| compound | symmetry | case | functional | remark | result |
|---|---|---|---|---|---|
| BeSiPON₃ | #11 | temperature: 300, grain: 20 | r²SCAN | - | r2SCAN-BTE phonon thermal conductivity at 300 K, maximised over all directions 221.10 W/m-K; average lattice thermal conductivity κ_L at 300 K without isotope scattering (Boltzmann transport equation, r2SCAN) 127.62 W/m-K; four-phonon scattering fraction for heat-carrying modes at 300 K from the Boltzmann transport equation with r2SCAN 2.4 %; MFP below which phonons contribute 50% of κ_lat at 300 K (r²SCAN, BTE) 147.8 nm; BTE-calculated LTC along the a axis at 300 K using r2SCAN 85.63 W/m-K; b-axis lattice thermal conductivity at 300 K from the Boltzmann transport equation with r2SCAN 221.10 W/m-K |
| Cr₃Re₂C₄ | #160 | (0001) surface, no spin | PBEsol | - | surface formation energy 3.36 J m⁻² |
| SrSnBi₂ | #123 | - | r²SCAN | - | magnetization M 0.00 μB/atom |
| In₈PbSn₂ | #139 | - | PBEsol | - | E_f 0.01 eV/atom |
| MgCu₆Zn₅ | #156 | - | r²SCAN | - | magnetization M 0.00 μB/atom |
| Zr4CN3 | Pm-3m | - | r²SCAN | - | rigidity modulus 172 GPa; modulus of elasticity 421 GPa |
| BaHfP₂ | #122 | - | HSEsol | without LO-TO splitting | highest-frequency Γ mode without LO–TO splitting 404 cm-1 |
| ReRu₂GaSn₄ | #118 | - | r²SCAN | - | magnetization M 0.00 μB/atom |
| alpha-TeO₂ | - | (101) surface | r²SCAN | - | VBM depth below vacuum 6.35 eV |
| Bi₄Ta₉Nb₃S₂₄ | #189 | - | HSE06 | - | mean atomic volume 20.5 Å³ per atom |
| Mn2CrTi2O8 | P1 | - | Meep, on r2SCAN+U with the gap of HSE06 | - | wire-grid polarizer extinction ratio at 193 nm 42.4 dB; transmittance of the wire-grid polariser at a wavelength of 193 nm 26 % |
| T′-La2PdO4 | I4/mmm | - | r2SCAN, from the optical spectrum | - | Drude plasma frequency 2.06 eV |
| Ti₄SiC₃ | #194 | - | r²SCAN | - | magnetization M 0.00 μB/atom |
| CaY₃O₂N₂ | #12 | - | r²SCAN | - | transparency bandwidth above the lowest plasmon energy 1.15 eV; width of the hyperbolic energy window 0.00 eV; C*_ab 54; lightness in CIE L*a*b* colour space 31; CIE a* 54; b* component in CIE L*a*b* color space -3 |
| Ba₂BeTe₃ | #62 | - | r²SCAN | - | mean atomic volume 35.0 Å³ per atom |
| LiCa₃Y₄Ir₁₆ | #215 | - | r²SCAN | - | calculated density 14.00 g/cm3; E_hull (compound itself excluded from the hull) 1 meV per atom; cohesive energy E_c 6.42 eV/atom; D(E_F) 0.77 per eV per atom |